Computed values

C6H6N6S (space group P2_1/c, No. 14) / r2SCAN+rVV10 / energy above the ground-state hull 334 meV atom⁻¹ / E_coh 4.70 eV/atom / calculated density 1.65 g/cm³
Ag4USe5 (space group I4/m, No. 87) / DFT-r2SCAN / volume per atom 22.3 Å3/atom
Ba7Ti2Ta4O21 (space group R-3m) / r2SCAN shifted to the HSE06 gap / E_onset (direct absorption, α = 1/μm) 4.73 eV / calculated absorption onset energy minus bandgap 0.44 eV / E_onset (direct absorption, α = 10/μm) 5.04 eV / α at 589 nm (direct transitions only) 0.00 per μm / photovoltaic efficiency limit of a 0.5 μm film from direct optical transitions 0.0 %
CaAu2Al3 (space group C2/m, No. 12) / DFT-r2SCAN / volume-normalized absorption cross section of a small nanosphere in water (400–700 nm) 19 μm²/μm³ / volume-normalized absorption cross section of a small nanosphere in water (700–1350 nm) 4.3 μm²/μm³
CsTl2NpBr8 (space group P2/m, No. 10) / r2SCAN+rVV10 / density of states at the Fermi energy including spin-orbit interaction 0.27 per eV per atom
Cr(O2)F4 (space group P-1) / r2SCAN+rVV10 / modulus of the oxygen nuclear quadrupole coupling e²Qq/h 7.97 MHz / maximum oxygen nuclear quadrupole resonance (NQR) frequency 2.35 MHz
Mg6CuSi (space group Amm2, No. 38) / DFT-r2SCAN / minimum magnesium–copper bond distance d_min 2.74 angstrom / minimum magnesium–silicon bond distance d_min 2.75 angstrom
Rb2SrAs2O6 (space group C2/m, No. 12) / DFT-HSE06 / calculated direct gap E_g^dir 5.14 eV / calculated E_gap with SO coupling 5.14 eV